Calculated properties

r²SCAN+rVV10 predicts that a neutral vacant Se site in orthorhombic CsBiMgSe3 in Cmcm (Se-rich) has a formation energy E_f of 2.73 eV.
r2SCAN predicts that a neutral O vacancy in Ca2Hf3O8 in C2/m (O-rich) has a formation energy E_f of 7.02 eV.
r2SCAN gives a neutral vacant Ag site in tetragonal Ag2MgGeTe4 in I-4 (Ag-rich) a formation energy E_f of 0.59 eV.
r2SCAN predicts that a neutral vacant S site in monoclinic Sc3Te2S2 in C2/m (S-rich) has a formation energy E_f of 4.85 eV.
r²SCAN+D4 gives a neutral vacant S site in tetragonal LaBiOS2 (S-rich) a formation energy E_f of 1.71 eV.
r²SCAN+U predicts that a neutral vacant O site in tetragonal CrSnSbO6 in P42nm (O-rich) has a formation energy E_f of 4.43 eV.
r²SCAN+U gives a neutral vacant W site in gamma-Fe2WO6 (W-rich) a formation energy E_f of 14.01 eV.
r²SCAN+rVV10 gives a neutral vacant S site in orthorhombic BaSnS3 in Pnma (S-rich) a formation energy E_f of 2.06 eV.
r2SCAN predicts that a neutral vacant Rh site in hexagonal CaRh3Si2 in P6/mmm (Rh-rich) has a formation energy E_f of 2.06 eV.
r²SCAN+U gives a neutral O vacancy in LiLa2RuO6 in P21/c (O-rich) a formation energy E_f of 3.69 eV.
r2SCAN predicts that a neutral vacant In site in cubic Y3InO6 in Ia-3 (In-rich) has a formation energy E_f of 9.01 eV.
r2SCAN gives a neutral vacant Si site in hexagonal Zr4SiC3 in P63/mmc (Si-rich) a formation energy E_f of 1.62 eV.
r2SCAN predicts that a neutral N vacancy in Nb3SiN in Cmcm (N-rich) has a formation energy E_f of 2.39 eV.
r2SCAN predicts that a neutral vacant N site in orthorhombic V3AsN in Cmcm (N-rich) has a formation energy E_f of 2.63 eV.
r²SCAN+rVV10 gives a neutral vacant S site in monoclinic BiS2 in C2/m (S-rich) a formation energy E_f of 0.66 eV.
r2SCAN predicts that a neutral vacant Cr site in orthorhombic ZnScCrS4 in Imma (Cr-rich) has a formation energy E_f of 5.91 eV.
r²SCAN+rVV10 gives a neutral vacant Te site in orthorhombic Rb2Pb2Te3 in Pnma (Te-rich) a formation energy E_f of 2.06 eV.
r2SCAN predicts that a neutral vacant Pd site in cubic Pd2Si in Fm-3m (Pd-rich) has a formation energy E_f of 1.88 eV.
r2SCAN predicts that a neutral vacant N site in cubic Hf7NbN8 in Fm-3m (N-rich) has a formation energy E_f of 3.18 eV.
r2SCAN predicts that a neutral Mg vacancy in Mg3RhSn in Cmcm (Mg-rich) has a formation energy E_f of 0.89 eV.
HSE06 gives a neutral vacant O site in orthorhombic LaBO3 in Pnma (O-rich) a formation energy E_f of 6.22 eV.
r²SCAN+rVV10 predicts that a neutral Cd vacancy in HgCdTe2 in P-4m2 (Cd-rich) has a formation energy E_f of 2.09 eV.
r2SCAN gives a neutral N vacancy in ScWN3 in R3c (N-rich) a formation energy E_f of 2.53 eV.
r2SCAN predicts that a neutral vacant Sr site in orthorhombic Sr3Ag3Cd2 in Cmcm (Sr-rich) has a formation energy E_f of 1.83 eV.
r²SCAN+rVV10 gives a neutral vacant Ti site in tetragonal PbTiO4 in P4/n (Ti-rich) a formation energy E_f of 12.80 eV.
r2SCAN gives a neutral vacant Zn site in monoclinic ZnSiAsP in Cc (Zn-rich) a formation energy E_f of 3.00 eV.
r²SCAN+U predicts that a neutral vacant vanadium site in orthorhombic Ca(VO)2(PO4)2 in Fdd2 (V-rich) has a formation energy E_f of 9.33 eV.
r²SCAN+rVV10 gives a neutral vacant Se site in monoclinic HgCd2Se3 in Cc (Se-rich) a formation energy E_f of 2.02 eV.
r²SCAN+rVV10 predicts that a neutral vacant Ga site in monoclinic BaGa2As2 in P21/c (Ga-rich) has a formation energy E_f of 2.41 eV.
r2SCAN predicts that a neutral vacant O site in rhombohedral RbSmO2 in R-3m (O-rich) has a formation energy E_f of 6.93 eV.
r2SCAN predicts that a neutral vacant N site in monoclinic YZr5N6 in C2/m (N-rich) has a formation energy E_f of 3.70 eV.
r2SCAN gives a neutral vacant Zn site in orthorhombic MnPtZn2 in Pmmn (Zn-rich) a formation energy E_f of 1.12 eV.